compound & symmetry & case & theory & remark & result \\
\hline
beta-Si3N4 & P63/m & Si on N's site next to a vacancy of N, on the N site with 3 Si neighbours at a mean 1.73 Å and the N site with 3 Si neighbours at a mean 1.74 Å, net spin 0 μB at charge +2 and 1 μB at charge +1, in a metastable form at charge +1 & HSE06 & - & (2+/1+) CTL above the VBM 2.82 eV; (2+/1+) CTL below the CBM 2.94 eV \\
InGaZnO₄ & P2/m & Zn-on-In antisite (ZnIn), with an ordered cation distribution, In sublattice site surrounded by 6 O at 2.19 Å on average, net spin moment 2 μB when the charge is +1 and 1 μB when it is 0 & HISS & this method missed its lab check & (1+/0) CTL above the VBM 0.69 eV; donor ionization energy (1+/0) 3.35 eV \\
4H-SiC & P6₃mc & B incorporated on the Si sublattice neighboring O incorporated on the C sublattice (BSi–OC), energetically preferred configuration in each charge state & r²SCAN & not checked against measurements & (1+/0) CTL above the VBM 2.30 eV; pressure coefficient of the (+1/0) charge transition level with respect to the valence band edge 6 meV/GPa; rate of change with pressure of EC − ET for the (+1/0) level -3 meV/GPa \\
h-BN & - & Au incorporated on the B sublattice (AuB) & r2SCAN+rVV10 with HSE06 band edges & spin-orbit coupling matters here, and is left out; less sure for a partly filled d or f shell; the host's gap may be too narrow & (1+/0) CTL above the VBM 1.03 eV; donor ionization energy (1+/0) 4.49 eV; acceptor ionization energy (0/1−) 3.02 eV; (0/1−) CTL below the CBM 2.49 eV; (1−/2−) CTL above the VBM 3.76 eV; (1−/2−) CTL below the CBM 1.76 eV \\
Dy2O3 & Ia-3 & interstitial W & r2SCAN with HSE06 band edges & a lower state may be missing; spin-orbit coupling matters here, and is left out; less sure for a partly filled d or f shell; the host's gap may be too narrow & (1+/0) CTL above the VBM 4.25 eV; donor ionization energy (1+/0) 1.21 eV \\
monoclinic HfO₂ & - & H interstitial neighboring the N interstitial (Hᵢ–Nᵢ), spin state with total moment 0 μB for defect charge +2 and 1 μB for defect charge +1, metastable form of the defect at charge +2 & r²SCAN & one charge is never the lowest (negative U); this method missed its lab check & (2+/1+) CTL above the VBM 0.96 eV; (2+/1+) CTL below the CBM 3.63 eV \\
HfZrO₄ & Cmmm & Cu interstitial (Cuᵢ) & r2SCAN with HSE06 band edges & a lower state may be missing; less sure for a partly filled d or f shell; the host's gap may be too narrow & (3+/2+) CTL above the VBM 0.85 eV; (3+/2+) CTL below the CBM 4.44 eV; (2+/1+) CTL above the VBM 2.18 eV; (2+/1+) CTL below the CBM 3.12 eV \\
Hf_Mo–V_S complex in free-standing monolayer 2H-MoS₂ & - & - & r2SCAN+rVV10 & such values missed their lab check & (1−/2−) CTL above the VBM 1.71 eV; (1−/2−) CTL below the CBM 0.06 eV; (-1/-2) transition level referenced to vacuum -4.45 eV \\
Mo adatom on a freestanding 2H-WSe₂ monolayer & - & - & HSE06 & the same atoms are lower as another defect; such values missed their lab check & (1+/0) CTL above the VBM 0.97 eV; donor ionization energy (1+/0) 1.10 eV; (+1/0) transition level referenced to vacuum -4.50 eV \\
low quartz (SiO₂) & - & N incorporated on the O sublattice neighboring the Cu interstitial (N_O–Cuᵢ), energetically preferred configuration in each charge state & HSE06 & not checked against measurements & (1+/0) CTL above the VBM 2.91 eV; pressure coefficient of the (+1/0) charge transition level with respect to the valence band edge 36 meV/GPa; rate of change with pressure of EC − ET for the (+1/0) level 69 meV/GPa \\
Si-I & - & substitutional Ga neighboring the C interstitial (Ga_Si–Cᵢ), spin state with total moment 0 μB for defect charge +1 and 1 μB for defect charge 0, metastable form of the defect at charge 0 & HSE06 & it has rearranged away from the named sites & (1+/0) CTL above the VBM 0.90 eV; donor ionization energy (1+/0) 0.24 eV \\
α-AlF3 & R-3c & interstitial Ru & r2SCAN with HSE06 band edges & a lower state may be missing; less sure for a partly filled d or f shell; an unsure finite-size correction; the host's gap may be too narrow; the guest may have taken a host atom's site & (3+/2+) CTL above the VBM 3.47 eV; (3+/2+) CTL below the CBM 7.04 eV \\
interstitial nitrogen within the layer of free-standing single-layer 1T-SnSe₂ & - & - & r2SCAN+rVV10 & the same atoms are lower as another defect; such values missed their lab check & (2+/1+) CTL above the VBM -0.41 eV; (2+/1+) CTL below the CBM 1.52 eV; (+2/+1) transition level referenced to vacuum -6.75 eV; (1+/0) CTL above the VBM 0.01 eV; donor ionization energy (1+/0) 1.09 eV; (+1/0) transition level referenced to vacuum -6.33 eV \\
wurtzite GaN & P63mc & Ta on Ga's site, net spin 0 μB at charge +2 and 1 μB at charge +1 & r²SCAN & one charge would lose its carrier to a band; this method missed its lab check & (2+/1+) CTL above the VBM 2.46 eV; (2+/1+) CTL below the CBM -0.10 eV \\
N substituting for O in free-standing monolayer SnO & - & - & r2SCAN+rVV10 & an unsure charge correction; such values missed their lab check & (1−/2−) CTL above the VBM 4.16 eV; (1−/2−) CTL below the CBM -0.74 eV; (-1/-2) transition level referenced to vacuum -1.70 eV \\